Computed values

TASK gives a regular Si-Si bond with added F near the interface of SiO2 on Si(001) (0.2 Å into the amorphous SiO2 from interface 2) (remark: one site in one model; shallow levels aren't counted; the passivant doesn't stay bonded at the defect) an equilibrium charge state at EF = E_VBM of Si of 1 e and a stable charge state at the Si CBM of -1 e. ωB97M-V//ωB97X-D3(BJ) predicts that the gas-phase ion-pair formation e⁻ + ZnMe(OSiH3) → Zn(OSiH3)⁻ + CH3⁺ + e⁻ (remark: not checked against measurements) has a thermodynamic threshold (T = 0 K) of 10.93 eV. r²SCAN+rVV10 gives the reaction O-H* + Hf(MeCp)2Me(OMe) → O-Hf(MeCp)2Me* + MeOH (Hf(MeCp)2Me(OMe) = methoxo(methyl)bis(methylcyclopentadienyl)hafnium) at a full inhibitor layer of acetic acid (bound by AcOH + OH* → C2H3O2* + H2O; 6.7 per nm²), less one molecule per cell, on a-HfO₂ with a surface OH coverage of 6.7 per nm² (1.19 nm² cell) (remark: not checked against measurements; a surface atom is drawn up, over an unknown barrier; one patch of a glass that a learned potential made; other bonds change too) a net reaction energy with reactants and products at infinite separation of 0.22 eV. HSE06 hybrid DFT predicts that rhombohedral Mg₂Ni₃P (R3̄m, no. 166) (r2SCAN structure) has a ρ₀λ product along a (constant mean free path approximation) of 15.4 ×10⁻¹⁶ Ω m², a ρλ along the c axis at constant λ of 6.93 ×10⁻¹⁶ Ω m² and a resistivity-mean free path product ρλ in the constant-λ approximation (from the orientationally averaged conductivity) of 11.0 ×10⁻¹⁶ Ω m². r²SCAN (VASP) gives Au interstitial at the (111) CTB in cubic Ge (germanium) (Fd3̄m, no. 227) (charge +1, relative to its lowest site in the bulk) (remark: not checked against measurements; the reference site may not be converged) a site energy at 6.6 Å from the fault center with 6 Ge neighbors of 0.006 eV and a site energy at 8.2 Å from the fault center with 6 Ge neighbors of 0.029 eV. r²SCAN on r²SCAN+rVV10 geometries predicts that a surface O atom (bonded to H and Al, and to B of the adsorbate; donating 2 H bonds to O; 0.5 Å above the adsorbate-free surface's top heavy atom) beside intact adsorbed BCl3 on hydroxyl-terminated α-Al₂O₃(0001) at a bridging OH coverage of 15.3 nm⁻² (coverage 0.73 per nm²) (remark: a bond of the surface opens) has a ground-state Bader charge of O of -1.54 e and a Q_Bader of O (final state, incl. core-hole charge) of -0.94 e. binary-encounter-Bethe (BEB) theory on Hartree-Fock orbitals with an ωB97M-V threshold gives gaseous BH3 (name: borane) (remark: not checked against measurements) a maximum total electron ionization cross section σ_max of 3.24 Å² and an electron energy at the peak of the ionisation cross section of 66 eV. transition-state theory on ωB97M(2)//PBE0-D3(BJ) predicts that the gas-phase reaction TiF4 + H2O → TiF3(OH) + HF (remark: not checked against measurements; the saddle lies below the separated products; the barrier from the reactants' complex may be much higher) has a log10 of the pseudo-first-order rate constant in s⁻¹ at 100 Pa of co-reactant and 200 °C of -0.9, a log10 of the pseudo-first-order rate constant in s⁻¹ at 100 Pa of co-reactant and 300 °C of -0.1 and a log10 of the pseudo-first-order rate constant in s⁻¹ at 100 Pa of co-reactant and 400 °C of 0.4.